{"compound": "HfRuNiZn", "space_group": "Pmmm", "method": "HSE", "density of states within about 0.4 eV of the Fermi level [states/eV per atom]": 0.182, "shear modulus (Hill average) [GPa]": 82.47, "Young's modulus (Hill average) [GPa]": 214.7, "Poisson's ratio (Hill average)": 0.302}
{"compound": "strontium nickel tin silicide SrNiSnSi", "space_group": "Pm, no. 6", "method": "GGA-PBEsol", "density of states within about 0.4 eV of the Fermi level [states/eV per atom]": 0.476, "energy of mixing from SrNiSi2 and SrNiSn2 in the Cmcm structure [meV/atom]": 54.40}
{"compound": "molybdenum carbide Mo6C5", "space_group": "C2/m, no. 12", "method": "SOGGA", "density of states within about 0.4 eV of the Fermi level [states/eV per atom]": 0.594}
{"compound": "FePt4Ni3 intermetallic", "space_group": "P4mm, no. 99", "system": "neutral Fe_{Pt} center (next to 4 Fe, 4 Ni and 4 Pt), 32 atoms per supercell", "method": "vdW-DF2", "density of states within about 0.4 eV of the Fermi level [states/eV per atom]": 1.151, "spin polarisation near the Fermi level [%]": -40.79, "net spin moment of the cell [μB]": 27.25, "largest spin moment on one atom [μB]": 2.982}